Simulation summary

reaction cyclo[CCCHCHCHCH]* → cyclo[CCCCHCHCH]* + H* on Si-terminated tetragonal WSi2(112) precovered with 14.5 Si per nm², lateral cell area: 1.24 nm² by rev-vdW-DF2 (remark: this method missed its lab check on clean surfaces' barriers; the surface itself rearranges; the layer rearranges into a lower form than its reference; the barrier may be far too high, as the path may not begin at the reactant's lowest pose; the search may have missed a lower arrangement of the layer) => activation energy of the reverse reaction from the separately adsorbed products 1.87 eV
loss of one O atom from adsorbed N2O to the Mo(110) surface, leaving N2* and O*, at a C6H6 precoverage of 1.7 per nm², lateral cell area: 1.75 nm² by r2SCAN+rVV10//rev-vdW-DF2 (remark: the same calculation in rev-vdW-DF2 missed its lab check on clean surfaces' barriers) => activation energy of the reverse reaction from the separately adsorbed products 3.51 eV, saddle-point energy with respect to the gaseous reactant -3.20 eV
HCHO* dissociation into HCO* + H* on the Ru(0001) surface at an acac coverage of 2.5 nm⁻², 1.59 nm² cell, acac: acetylacetonate by rev-vdW-DF2 (remark: this method missed its lab check on clean surfaces' barriers; an adsorbed state may be short-lived) => activation energy of the reverse reaction from the separately adsorbed products 0.84 eV
elementary step SiH3CH3* → SiH2CH3* + H* on the Si termination of Mo3Si(110) at 5.9 nm⁻² I precoverage, lateral cell area: 1.35 nm² by RPBE//rev-vdW-DF2 (remark: the layer rearranges into a higher form than its reference, and a lower one may exist; getting through the layer probably has a higher barrier) => activation energy of the reverse reaction from the separately adsorbed products 0.20 eV, saddle-point energy with respect to the gaseous reactant 1.27 eV